[transition-state theory on rev-vdW-DF2//r2SCAN+rVV10] bare molybdenum(110), reaction CHO2* → CHO* + O* at a full inhibitor layer of HCOOH (bound by HCOOH → CHO2* + ½ H2; 7.2 per nm²), 1.54 nm² supercell (remark: r2SCAN+rVV10 missed its lab check on layers' densities and losses; with estimated vibrations): common logarithm of the forward-reaction rate coefficient in s⁻¹ at 250 °C = -2.3